Crystal	Case	Method	Remark	Result
a-MoO3 with 4.1 OH/nm² (Mo native oxide model)	MoCl5 adsorbed on a full inhibitor layer of (dimethylamino)trimethylsilane (bound by SiMe3(NMe2) + H* → SiC3H9* + C2H7N; 2.7 per nm²), cell footprint 1.46 nm², gas pressure set to 10 Pa	transition-state theory on HSE06-D3(BJ)//r²SCAN+rVV10	not checked against measurements; a surface atom is drawn up, over an unknown barrier; one patch of a glass that a learned potential made; with estimated vibrations	log10 of the equilibrium fractional coverage by the intact molecule at 400 °C, ignoring reactions -11.8
O-covered TiN(111) (1 ML O in the sites the next N layer would occupy), 1/3 of the O carrying H	reaction Ru(C6H6)(chd) → Ru(C6H6)* + chd (Ru(C6H6)(chd) = (benzene)(1,3-cyclohexadiene)ruthenium), cell footprint 0.93 nm², gas pressure set to 10 Pa	transition-state theory on optB88-vdW//r²SCAN+rVV10	r2SCAN+rVV10 missed its lab check on sticking probabilities; a structure isn't fully relaxed; crowded by its periodic images; its electronic state is in doubt; with estimated vibrations	log10 of the net turnover frequency in s⁻¹ at 150 °C, neglecting competing reactions -19.2; log10 of the net turnover frequency in s⁻¹ at 250 °C, neglecting competing reactions -15.6; log10 of the net turnover frequency in s⁻¹ at 350 °C, neglecting competing reactions -13.1; log10 of the net turnover frequency in s⁻¹ at 450 °C, neglecting competing reactions -11.3
α-cristobalite SiO2(101) surface with a single-silanol density of 4.9 nm⁻²	reaction O-H* + MoCl5 → O-MoCl4* + HCl at a full inhibitor layer of (dimethylamino)trimethylsilane (bound by SiMe3(NMe2) + H* → SiC3H9* + C2H7N; 2.5 per nm²), 1.63 nm² of surface per supercell	r²SCAN+rVV10	-	reacting H-Cl distance at the transition state 1.40 angstrom; reacting Mo-O distance at the transition state 2.03 angstrom; reacting O-H distance at the transition state 1.42 angstrom; reacting Mo-Cl distance at the transition state 2.58 angstrom
bare c-TaN(100) (distorted)	reaction C4H12NSi* → CH3* + C3H9NSi* at a full inhibitor layer of bis(dimethylamino)dimethylsilane (bound by SiMe2(NMe2)2 → SiC4H12N* + C2H6N*; 1.3 per nm²), 1.54 nm² of surface per supercell	transition-state theory on rev-vdW-DF2//r²SCAN+rVV10	r2SCAN+rVV10 missed its lab check on layers' densities and losses; a structure isn't fully relaxed; its electronic state is in doubt; the ideal slab's distortion is peculiar to this cell; the products may lie far above their lowest places; with estimated vibrations	log10 of the reverse rate constant in s⁻¹ at 250 °C 3.5
clean (10-10) facet of Ru	reaction MoOCl4 → MoCl4* + O*, 0.92 nm² of surface per supercell	RPBE//r²SCAN+rVV10	r2SCAN+rVV10 missed its lab check on barriers; a higher saddle may lie on the way; its electronic state is in doubt; r2SCAN+rVV10's magnetism here may be an artefact	TS energy relative to separated reactants -2.99 eV
Si-OH/Ge-H-terminated Si0.5Ge0.5(100), every dimer having OH on its Si and H on its Ge, on alternate sides of the row	reaction O-[C3H9Si]* + HfCl4 → O-HfCl3* + [C3H9Si]Cl at a full inhibitor layer of (dimethylamino)trimethylsilane (bound by SiMe3(NMe2) + H* → SiC3H9* + C2H7N; 3.3 per nm²), less one molecule per cell,, cell footprint 1.22 nm², gas pressure set to 10 Pa	transition-state theory on r²SCAN+rVV10	not checked against measurements; one random arrangement of the alloy; with estimated vibrations	log10 of the net turnover frequency in s⁻¹ at 150 °C, neglecting competing reactions -15.3; log10 of the net turnover frequency in s⁻¹ at 250 °C, neglecting competing reactions -12.5; log10 of the net turnover frequency in s⁻¹ at 350 °C, neglecting competing reactions -10.6
bare W(110)	reaction MoO2Cl2 → MoOCl2* + O* at a full inhibitor layer of ethanol (bound by EtOH → C2H5O* + ½ H2; 6.7 per nm²), less one molecule per cell,, 1.48 nm² cell	optB88-vdW//r²SCAN+rVV10	not checked against measurements; the reference layer relaxed to a lower form; the top may be a constrained point on the way into the layer; the top of the way in, as none of the reaction's own was located	TS energy relative to separated reactants -0.92 eV; ΔETS, inhibited minus uninhibited surface, each at its best site 3.37 eV
hydroxylated wurtzite ZnO(0001), with 5.6 bridging OH per nm²	reaction HfCl4 → HfCl3* + Cl* at a full inhibitor layer of butanethiol (bound by BuSH + OH* → C4H9S* + H2O; 5.5 per nm²), less one molecule per cell,, 1.44 nm² cell	r²SCAN+rVV10	not checked against measurements; the polar slab has an unscreened field; the top may be a constrained point on the way into the layer; the top of the way in, as none of the reaction's own was located	TS energy relative to separated reactants 0.25 eV
Mo(110) with a (2×1) overlayer of 0.5 ML O in threefold hollow sites	reaction MoO2Cl2 → MoO2Cl* + Cl* at a full inhibitor layer of aniline (bound by aniline → C6H6N* + ½ H2; 3.9 per nm²), cell footprint 1.82 nm², gas pressure set to 10 Pa	transition-state theory on rev-vdW-DF2//r²SCAN+rVV10	not checked against measurements; from a constrained structure, not a true saddle; the inhibitors move aside, over an unknown barrier; the product can fall back, so it assumes a further step that takes 1 s; the top may be a constrained point on the way into the layer; with estimated vibrations	log10 of the net turnover frequency in s⁻¹ at 250 °C, neglecting competing reactions -18.8; log10 of the net turnover frequency in s⁻¹ at 400 °C, neglecting competing reactions -17.9; log10 of the net turnover frequency in s⁻¹ at 550 °C, neglecting competing reactions -17.3
amorphous HfO2 with 6.7 OH per 100 Å² of surface	reaction O-[C3H9Si]* + Hf(NO3)4 → O-Hf(NO3)3* + [C3H9Si]NO3 at a full inhibitor layer of (dimethylamino)trimethylsilane (bound by SiMe3(NMe2) + H* → SiC3H9* + C2H7N; 2.5 per nm²), less one molecule per cell,, 1.19 nm² of surface per supercell	HSE06-D3(BJ)//r²SCAN+rVV10	not checked against measurements; one patch of a glass that a learned potential made	TS energy relative to separated reactants 0.08 eV; ΔE‡ (from the adsorbed state) 2.10 eV; energy change of reaction from isolated reactants to adsorbed products -0.51 eV; energy of the separated products relative to the separated reactants -0.08 eV
Co native oxide surface model: wurtzite CoO(0001), 5.7 OH/nm², all bridging	reaction [C2H5O]* + Ru(tmm)(CO)3 → [C2H5O]Ru(tmm)(CO)2* + CO (Ru(tmm)(CO)3 = tricarbonyl(trimethylenemethane)ruthenium) at a full inhibitor layer of ethanol (bound by EtOH + OH* → C2H5O* + H2O; 5.7 per nm²), less one molecule per cell,, 1.40 nm² of surface per supercell	HSE06-D3(BJ)//r²SCAN+rVV10	not checked against measurements; from a constrained structure, not a true saddle; other bonds change too	TS energy relative to separated reactants 3.25 eV; ΔE‡ (from the adsorbed state) 3.66 eV
clean (0001) facet of Co	reaction [C6H5N]H* + CoCp(CO)2 → [C6H5N]Co(CO)2* + CpH (CoCp(CO)2 = dicarbonyl(cyclopentadienyl)cobalt) at a full inhibitor layer of aniline (bound by aniline → C6H6N* + ½ H2; 2.0 per nm²), less one molecule per cell,, cell footprint 1.47 nm², gas pressure set to 10 Pa	transition-state theory on optB88-vdW//r²SCAN+rVV10	not checked against measurements; other bonds change too; with estimated vibrations	common logarithm of the forward reaction rate coefficient (per second, from the adsorbed state) at 250 °C 1.8
clean (111) facet of Cu	reaction Ru(PhEt)(Et-chd) → Ru(Et-chd)* + PhEt* (Ru(PhEt)(Et-chd) = (1-ethyl-1,4-cyclohexadiene)(ethylbenzene)ruthenium), cell footprint 1.48 nm², gas pressure set to 10 Pa	transition-state theory on optB88-vdW//r²SCAN+rVV10	r2SCAN+rVV10 missed its lab check on sticking probabilities; the saddle may be that of another motion	Arrhenius activation energy of the surface reaction starting from the adsorbed state at 250 °C 0.77 eV; common logarithm of the forward reaction rate coefficient (per second, from the adsorbed state) at 250 °C 5.3; log10 of the reverse rate constant in s⁻¹ at 250 °C 0.1; log10 of the forward rate per site in s⁻¹ at 250 °C, ignoring the reverse reaction 1.9
amorphous Al2O3 with 7.2 OH per 100 Å² of surface	reaction O-H* + MoO2(acac)2 → O-MoO2(acac)* + Hacac (MoO2(acac)2 = bis(acetylacetonato)dioxomolybdenum) at a full inhibitor layer of aniline (bound by aniline + OH* → C6H6N* + H2O; 4.5 per nm²), 1.11 nm² of surface per supercell	HSE06-D3(BJ)//r²SCAN+rVV10	not checked against measurements; a surface atom is drawn up, over an unknown barrier; from a constrained structure, not a true saddle; one patch of a glass that a learned potential made; the slab has a lower form	TS energy relative to separated reactants 4.70 eV
amorphous Si3N4 with 4.3 NH2 and 4.3 NH per nm², carrying the product of N-H* + MoCp2H2 → N-MoH2(C5H5)* + CpH	reaction MoH2(C5H5)* + H2 → MoH3* + CpH, 1.16 nm² cell	rev-vdW-DF2//r²SCAN+rVV10	not checked against measurements; a lower path may exist; includes a rearrangement of the surface; its edge-sharing tetrahedra may be unusually reactive; one patch of a glass that a learned potential made; the slab has a lower form	ΔE‡ (from the adsorbed state) 0.56 eV
amorphous Ta2O5 with 4.7 OH per nm², carrying the product of O-H* + MoCp2H2 → O-MoH(C5H5)2* + H2	reaction MoH(C5H5)2* + H2 → MoH2(C5H5)* + CpH, 1.27 nm² cell, gas at 10 Pa	transition-state theory on optB88-vdW//r²SCAN+rVV10	not checked against measurements; one patch of a glass that a learned potential made; the precursor's own reaction is doubtful; the slab has a lower form	common logarithm of the forward reaction rate coefficient (per second, from the adsorbed state) at 250 °C -8.2